Computed values

- In2Al3NP4 [Cm], -2% biaxial strain in the (010) plane: SCAN calculated band gap 1.27 eV